DFT results

HSE06@PBE gives CsGeH$_6$KO$_6$ (No. 146) a calculated bandgap energy of 5.77 eV.

DFT (PBE) gives cubic perovskite AlBiO$_3$ (No. 221) a volumetric mass density of 8.649 g cm⁻³, an average nearest-neighbor distance of 2.053 Å, a lattice constant a of 3.792 Å and a mean distance between the aluminum site and the 6 closest atoms of 1.896 Å. In the lab, AlBiO3 (perovskite, R3c) shows a density of 8.201 g/cm³ (from unit-cell volume).

PBE+U predicts that Sr3Ti4V2O15 (P1) has an atomic volume of 12.5 Å³ per atom.

DFT (PBEsol) gives LaH2F (P6/mmm) (+2% uniaxial strain along [11-20]) a softest optical mode frequency at q = 0 (negative if unstable) of 47.77 cm-1 and an ε$_∞$ (isotropic average) of 3.992.